When Pb3SnSe3Te (Amm2, orthorhombic) is calculated with GFN1-xTB (tight binding), the bulk modulus is 89 GPa.
When LuCr4C4 (I4/m, tetragonal) is calculated with SevenNet-0 (machine-learned potential), the bulk modulus is 166 GPa.
When AlGaTa2O8 (Cm) is calculated with MACE-MPA-0 (machine-learned potential), the bulk modulus is 168 GPa.
When Ta5W2 (C2/m) is calculated with EAM (force field), the bulk modulus is 218 GPa.
We ran PET-OMat-S (machine-learned potential) on HfTa2VO8 (C222, orthorhombic) and found that its bulk modulus is 153 GPa.
We ran r2SCAN on La3CuPbS7 (P63, hexagonal) and found that its bulk modulus is 49 GPa.
When Cs2Na2ZrSe4 (C222) is calculated with SevenNet-0+D3(BJ) (machine-learned potential), the bulk modulus is 15 GPa.
We ran HSE06 on LaCuCdAs2 (P3m1, trigonal) and found that its bulk modulus is 60 GPa.
When Ba2SrIn3Ge3H3 (R3, rhombohedral) is calculated with MACE-MPA-0 (machine-learned potential), the bulk modulus is 37 GPa.
When A15 Ta3Au (Pm-3n, cubic) is calculated with PBEsol, the bulk modulus is 221 GPa.
We ran PET-OMat-S (machine-learned potential) on Ni4PtAl5 (P4/mmm, tetragonal) and found that its bulk modulus is 163 GPa.
When K3VTe4 (I-43m, cubic) is calculated with PET-OMAD-S (machine-learned potential), the bulk modulus is 15 GPa.
When Ag4Al (R-3m, rhombohedral) (on the lattice of Ag4Sn) is calculated with PBEsol, the bulk modulus is 57 GPa.
When ordered Ga0.8Al0.2P (I-4m2, tetragonal) is calculated with GFN1-xTB (tight binding), the bulk modulus is 69 GPa.
When MnCo4Pd (P3m1, trigonal) is calculated with PET-OMat-S (machine-learned potential), the bulk modulus is 196 GPa.
We ran PBEsol on Ti6CrMn5 (Cmmm) and found that its bulk modulus is 171 GPa.